First-principles data

r2SCAN with independent particles and HSE06's gap, at 589 nm gives Li2AlO2F (P-3m1) (gap: HSE06, wavelength: 589, thickness: 500) a refractive index at 589 nm, if that lies below the direct gap of 1.59 and a birefringence at 589 nm, if that lies below the direct gap of 0.018. r2SCAN with independent particles and HSE06's gap, at 589 nm gives TiMoB₂O₈ (I-4m2) (gap: HSE06, wavelength: 589, thickness: 500) a refractive index at 589 nm, if that lies below the direct gap of 2.64 and a birefringence at 589 nm, if that lies below the direct gap of 0.035. r2SCAN with independent particles and HSE06's gap, at 589 nm predicts that CaNH (R3m) (gap: HSE06, wavelength: 589, thickness: 500) has a refractive index at 589 nm, if that lies below the direct gap of 2.09 and a birefringence at 589 nm, if that lies below the direct gap of 0.087. r2SCAN+rVV10 with independent particles and r2SCAN+rVV10's gap, at 589 nm gives KCu₂TaS₄ (P2) (gap: own, wavelength: 589, thickness: 500) a refractive index at 589 nm, if that lies below the direct gap of 2.64 and a birefringence at 589 nm, if that lies below the direct gap of 0.341. r2SCAN with independent particles and HSE06's gap, at 589 nm predicts that HgAsS3 (P-1) (gap: HSE06, wavelength: 589, thickness: 500) has a refractive index at 589 nm, if that lies below the direct gap of 3.12 and a birefringence at 589 nm, if that lies below the direct gap of 0.217. r2SCAN with independent particles and HSE06's gap, at 589 nm gives sodium hexafluorohafnate (P-31m) (gap: HSE06, wavelength: 589, thickness: 500) a refractive index at 589 nm, if that lies below the direct gap of 1.43 and a birefringence at 589 nm, if that lies below the direct gap of 0.003. r2SCAN with independent particles and G0W0's gap, at 589 nm predicts that Hg₈Sb₃O₄F₁₅ (P-1) (gap: G0W0, wavelength: 589, thickness: 500) has a refractive index at 589 nm, if that lies below the direct gap of 1.86 and a birefringence at 589 nm, if that lies below the direct gap of 0.278. r2SCAN+rVV10 with independent particles and HSE06's gap, at 589 nm predicts that RbNbO₂Cl₂ (P2₁/m) (gap: HSE06, wavelength: 589, thickness: 500) has a refractive index at 589 nm, if that lies below the direct gap of 1.98 and a birefringence at 589 nm, if that lies below the direct gap of 0.140. r2SCAN with independent particles and r2SCAN's gap, at 589 nm gives cesium hexafluorohafnate (P-3m1) (gap: own, wavelength: 589, thickness: 500) a refractive index at 589 nm, if that lies below the direct gap of 1.56 and a birefringence at 589 nm, if that lies below the direct gap of 0.019. r2SCAN with independent particles and HSE06's gap, at 589 nm gives α-PbO2-type SnO2 (Pbcn) (gap: HSE06, wavelength: 589, thickness: 500) a refractive index at 589 nm, if that lies below the direct gap of 2.00 and a birefringence at 589 nm, if that lies below the direct gap of 0.032.